{"formula": "CrRu3", "sg": "Pm-3m, no. 221", "xc": "r2SCAN", "mean density of states in a window of roughly ±0.2 eV centred on EF [states/eV per atom]": 1.010, "average Fermi velocity [10⁵ m/s]": 4.680}
{"formula": "La3Ru2Zn4", "sg": "C2/m", "xc": "optB88-vdW", "mean density of states in a window of roughly ±0.2 eV centred on EF [states/eV per atom]": 0.593}
{"formula": "TaFeNi2", "sg": "P4/mmm, no. 123", "xc": "MS1", "mean density of states in a window of roughly ±0.2 eV centred on EF [states/eV per atom]": 0.368, "average Fermi velocity [10⁵ m/s]": 2.574, "spin polarization near the Fermi level [%]": -80.97, "max. atomic spin moment ms [μB]": 1.280}
{"formula": "Ti", "sg": "Pm-3n", "xc": "PBEsol+SOC", "mean density of states in a window of roughly ±0.2 eV centred on EF [states/eV per atom]": 2.403, "max. atomic spin moment ms [μB]": 0.410, "maximum absolute m_orb over all atomic sites [μB]": 0.006}
{"formula": "PbSiP2", "sg": "I-42d", "case": "on the lattice of CdSiP2", "xc": "MS1", "mean density of states in a window of roughly ±0.2 eV centred on EF [states/eV per atom]": 0.231}
{"formula": "FeCo2Ni", "sg": "I-4m2, no. 119", "xc": "LDA", "mean density of states in a window of roughly ±0.2 eV centred on EF [states/eV per atom]": 1.000, "average Fermi velocity [10⁵ m/s]": 2.767, "spin polarization near the Fermi level [%]": -26.92, "Hill shear modulus [GPa]": 118.2, "aggregate Young's modulus Y (VRH) [GPa]": 305.6, "second-order elastic constant C11 [GPa]": 323.7}
{"formula": "WRhNi2", "sg": "I4/mmm", "case": "-1% biaxial strain in the (100) plane", "xc": "PBEsol", "remark": "doubtful: the average over energy may be far from the value at the Fermi level itself, and can even change the other way", "mean density of states in a window of roughly ±0.2 eV centred on EF [states/eV per atom]": 0.704}
{"formula": "MnAgCuAl", "sg": "F-43m, no. 216", "case": "-2% (001) biaxial strain", "xc": "PBEsol", "mean density of states in a window of roughly ±0.2 eV centred on EF [states/eV per atom]": 0.341, "average Fermi velocity [10⁵ m/s]": 7.611, "spin polarization near the Fermi level [%]": -7.64, "max. atomic spin moment ms [μB]": 3.523, "magnetocrystalline anisotropy energy (MAE, easy axis positive) [meV atom⁻¹]": -0.002, "magneto-crystalline anisotropy energy (MAE) per volume (positive values favour an easy axis) [MJ/m³]": -0.025}
{"formula": "NbNi7", "sg": "Fm-3m, no. 225", "xc": "PBEsol", "remark": "doubtful", "mean density of states in a window of roughly ±0.2 eV centred on EF [states/eV per atom]": 1.236}
{"formula": "Mo2NbGe2", "sg": "P4/mbm", "xc": "LDA", "remark": "doubtful", "mean density of states in a window of roughly ±0.2 eV centred on EF [states/eV per atom]": 0.867}
{"formula": "CrCu2ZnN", "sg": "P4/mmm, no. 123", "case": "-4.5% biaxial strain parallel to (001), zero out-of-plane strain", "xc": "PBEsol", "mean density of states in a window of roughly ±0.2 eV centred on EF [states/eV per atom]": 0.482, "spin polarization near the Fermi level [%]": 31.83, "max. atomic spin moment ms [μB]": 1.066, "magnetocrystalline anisotropy energy (MAE, easy axis positive) [meV atom⁻¹]": -0.009, "magneto-crystalline anisotropy energy (MAE) per volume (positive values favour an easy axis) [MJ/m³]": -0.135, "element-resolved orbital moment for the most magnetic element [μB]": -0.009}
{"formula": "Ta4Pt5Pd", "sg": "P4/mmm", "xc": "LDA", "mean density of states in a window of roughly ±0.2 eV centred on EF [states/eV per atom]": 0.697}
{"formula": "Ni4Cu3Zn", "sg": "I4/mmm", "case": "-1.6% biaxial strain in the (100) plane", "xc": "PBEsol", "remark": "doubtful: the average over energy may be far from the value at the Fermi level itself, and can even change the other way", "mean density of states in a window of roughly ±0.2 eV centred on EF [states/eV per atom]": 1.145}
{"formula": "TiSnSe2Te2", "sg": "P2/m", "xc": "optB88-vdW", "mean density of states in a window of roughly ±0.2 eV centred on EF [states/eV per atom]": 0.539}
{"formula": "Y4TiN5", "sg": "I4/m, no. 87", "xc": "HSE06", "mean density of states in a window of roughly ±0.2 eV centred on EF [states/eV per atom]": 0.151}
{"formula": "Co2AlSn2", "sg": "P-3m1, no. 164", "case": "-1% (10-10) biaxial strain", "xc": "MGGAC", "mean density of states in a window of roughly ±0.2 eV centred on EF [states/eV per atom]": 0.330}
{"formula": "Hf3In5", "sg": "Pmmm, no. 47", "xc": "HSE06", "mean density of states in a window of roughly ±0.2 eV centred on EF [states/eV per atom]": 0.340}
{"formula": "Cu3As", "sg": "Pm-3n", "xc": "r2SCAN", "remark": "doubtful", "mean density of states in a window of roughly ±0.2 eV centred on EF [states/eV per atom]": 0.212}
{"formula": "Cs2LiMnI6", "sg": "P-3m1, no. 164", "xc": "WC", "mean density of states in a window of roughly ±0.2 eV centred on EF [states/eV per atom]": 0.234, "spin polarization near the Fermi level [%]": 99.83, "max. atomic spin moment ms [μB]": 4.009}
{"formula": "CoPt3", "sg": "Pm-3m", "case": "-1.5% uniaxial strain along [110]", "xc": "PBEsol", "remark": "doubtful", "mean density of states in a window of roughly ±0.2 eV centred on EF [states/eV per atom]": 1.358, "average Fermi velocity [10⁵ m/s]": 3.370, "spin polarization near the Fermi level [%]": -39.83, "energy relative to the unstrained structure [meV atom⁻¹]": 3.365}
{"formula": "VPt3", "sg": "P63/mmc, no. 194", "xc": "r2SCAN", "mean density of states in a window of roughly ±0.2 eV centred on EF [states/eV per atom]": 0.880, "spin polarization near the Fermi level [%]": 50.84, "Hill shear modulus [GPa]": 83.72, "aggregate Young's modulus Y (VRH) [GPa]": 226.8, "max. atomic spin moment ms [μB]": 1.224, "energy per atom referenced to the Pm-3m structure [meV atom⁻¹]": 26.93, "experiment": "VPt3 (phase not stated): ordered moment = 1 μB (for V, 1.7 K, atomically ordered)"}
{"formula": "SnGe3C6", "sg": "R3m", "xc": "vdW-DF3-opt2", "mean density of states in a window of roughly ±0.2 eV centred on EF [states/eV per atom]": 0.166}
{"formula": "Hf2ReS3Se3", "sg": "Cm", "xc": "r²SCAN+SOC", "mean density of states in a window of roughly ±0.2 eV centred on EF [states/eV per atom]": 0.181}
{"formula": "LaTiNi2Ge2", "sg": "P-3m1, no. 164", "xc": "WC", "mean density of states in a window of roughly ±0.2 eV centred on EF [states/eV per atom]": 0.653}